SnZnSe2 [R3m] | vdW-DF2 | elastic constant C13: 8.37 GPa | elastic constant C33: 19.95 GPa | elastic constant C44: 4.02 GPa | Poisson's ratio (Hill average): 0.296
ScNa2O6Br [R-3] | PBEsol | elastic constant C13: 76.39 GPa | elastic constant C33: 209.3 GPa | elastic constant C44: 68.88 GPa | Poisson's ratio (Hill average): 0.262 | longitudinal speed of sound in a polycrystal: 7.463 km/s | transverse speed of sound in a polycrystal: 4.239 km/s
ordered FeSi0.5Ge0.5 [P4/mmm] | vdW-DF3-opt1 | elastic constant C13: 132.1 GPa | elastic constant C33: 425.7 GPa | elastic constant C44: 57.00 GPa | Poisson's ratio (Hill average): 0.336 | longitudinal speed of sound in a polycrystal: 6.486 km/s | transverse speed of sound in a polycrystal: 3.227 km/s
PdPtCa2 [P4/mmm] | PBEsol | elastic constant C13: 59.24 GPa | elastic constant C33: 84.75 GPa | elastic constant C44: 31.58 GPa | Drude plasma energy (mean over directions): 4.584 eV | Drude plasma energy (in the basal plane): 3.849 eV | Drude plasma energy (along c): 5.779 eV
AuAg3S2 [R32] | PBEsol | elastic constant C13: 39.50 GPa | elastic constant C33: 69.99 GPa | elastic constant C44: 1.86 GPa | Poisson's ratio (Hill average): 0.449
copper(I) nitrate [R-3c] | vdW-DF2 | elastic constant C13: 41.34 GPa | elastic constant C33: 75.05 GPa | elastic constant C44: 13.47 GPa | Poisson's ratio (Hill average): 0.368 | longitudinal speed of sound in a polycrystal: 4.758 km/s | transverse speed of sound in a polycrystal: 2.173 km/s
Sn2PdBa [R-3m] | PBEsol | elastic constant C13: 36.31 GPa | elastic constant C33: 64.52 GPa | elastic constant C44: 34.53 GPa | Drude plasma energy (mean over directions): 4.115 eV | Drude plasma energy (in the basal plane): 4.559 eV | Drude plasma energy (along c): 3.039 eV
AlZnCuIr [I-4m2] | PBEsol | elastic constant C13: 174.7 GPa | elastic constant C33: 227.0 GPa | elastic constant C44: 89.94 GPa | Poisson's ratio (Hill average): 0.347 | longitudinal speed of sound in a polycrystal: 4.960 km/s | transverse speed of sound in a polycrystal: 2.398 km/s